Calculated properties

ordered Mg0.75Zn0.25O in Cmmm, No. 65, neutral Mg-on-Zn antisite defect (Mg_Zn), under -1% of biaxial strain in the (001) plane ({110} on the underlying cubic axes), 32-atom cell, from the pure elements by DFT-LDA (remark: doubtful: it includes the strain energy of another functional's geometry) -> ΔE_f -2.68 eV
Cu2SnMoS6 in R3, No. 146, neutral Mo-on-Cu antisite defect (Mo_Cu) (3-fold site), 30-atom cell, from the pure elements by RPBE (remark: doubtful: it includes the strain energy of another functional's geometry) -> ΔE_f -0.41 eV